When the reaction Al* + F* + Hacac(g) → Al(acac)* + HF(g) at a top Al atom (originally bonded to 5 F) on (01-12) surface of α-AlF3 at its pentacoordinate site (1.92 nm² cell) is calculated with RPBE//r2SCAN+rVV10 (remark: not checked against measurements), the reaction energy of the ligand's uptake is -0.20 eV.
When the (H_i + N_i) complex in baddeleyite-type hafnium oxide (charge +2, C1 symmetry) is calculated with RPBE at r2SCAN's lattice (remark: the structure may be metastable in r2SCAN), the H···A distance (A = nearest acceptor faced by the defect H, here O) is 2.032 Å and the N–H bond length at the defect is 1.038 Å.
When a vanadium interstitial in silicon (Si) (charge +2, spin 3/2, about Td symmetry, nucleus: Si with 4 Si at 2.35 to 2.36 Å, 6.09 Å from the atom with the most spin, mean of 24 alike) is calculated with HSE (remark: the isotropic part lacks core polarization), the eigenvalue of A(²⁹Si) closest to zero is -0.39 MHz, the intermediate-magnitude principal value of the ²⁹Si hyperfine tensor is -0.49 MHz and the largest-magnitude principal component of A(²⁹Si) is -0.79 MHz.
When gaseous ZrCl2Br2 (name: dibromodichlorozirconium) is calculated with ωB97X-D3(BJ), the Hirshfeld atomic charge of Zr is 0.56 e, the Hirshfeld atomic charge of each Cl is -0.15 e and the Hirshfeld atomic charge of each Br is -0.13 e.
When diffusion of the pair of substitutional S and a vacancy on Si sites along the (211) twin boundary in C11b WSi2 is calculated with RPBE (remark: not checked against measurements), the E_seg relative to the same defect in bulk WSi2 (negative = bound) is -1.45 eV.
We ran r2SCAN-D4//ωB97X-D3(BJ) on the gas-phase dissociative electron attachment e⁻ + acnac → CH3C(O)CHC(CH3)NCH2⁻ + H (parent molecule: the neutral radical of the 4-methylamino-3-penten-2-onato ligand) (remark: not checked against measurements) and found that its reaction threshold energy from thermochemistry at 0 K is 1.00 eV.
We ran rev-vdW-DF2 on CH2CH on CH/Ir(111) at a precoverage of 7.8 CH/nm² (1.03 nm² cell) (remark: this method missed its lab check on clean surfaces; an adsorbed state may be short-lived) and found that its coverage-induced change in adsorption energy from the clean surface (positive if weaker) is 0.42 eV.
We ran HSE06 (partly with r2SCAN force constants) + T-matrix and Boltzmann transport on Al_Ga in gallium antimonide (GaSb) (neutral, 1e20 defects/cm³) (remark: the same calculation in r2SCAN missed its lab check) and found that its thermal conductivity (lattice part, 200 K) is 56.3 W m⁻¹ K⁻¹, its thermal conductivity (lattice part, 400 K) is 26.9 W m⁻¹ K⁻¹ and its thermal conductivity (lattice part, 600 K) is 16.9 W m⁻¹ K⁻¹.
When an O atom (bonded to 1 In and 2 Ga at 1.83 to 2.06 Å) in amorphous 2:2:1 indium-gallium-zinc oxide (defect-free, quenched sample 4) is calculated with HSE06 on r2SCAN geometries (remark: such values missed their lab check; a learned potential made the glass), the C_Q (e²qQ/h) of ¹⁷O is 5.68 MHz.
When *CH3CCH2 → *CH2CCH2 + *H on theta-CuAl2(001) (Al-terminated) is calculated with optB88-vdW//rev-vdW-DF2 (remark: the same calculation in rev-vdW-DF2 missed its lab check), the E_a from the adsorbed reactant is 1.52 eV.
We ran DD-PBE0 on H interstitial in 1:4:1 (In:Ga:Zn) amorphous In-Ga-Zn oxide (174-atom sample no. 4, Fermi level at the conduction band minimum, against ½H2) (remark: a learned potential made the glass; the activation energy is too high, to judge by measurements) and found that its E_form,min + E_mig (long-range), charge +1 is 1.11 eV.
We ran r²SCAN on the (Al_Zn + O_i) complex in IGZO (InGaZnO4) in P2/m, no. 10 (Ga and Zn ordered in rows, charge +1, C1 symmetry, atom: the defect's Al, with 5 O as neighbours) and found that its largest wavenumber from the one-atom partial Hessian (rest of the lattice frozen) is 488 1/cm, its middle principal Einstein frequency of the atom with the rest of the lattice held fixed is 476 1/cm and its Einstein-oscillator wavenumber ν̃_E for one atom vibrating along its axis of smallest force constant in an otherwise rigid lattice is 459 1/cm.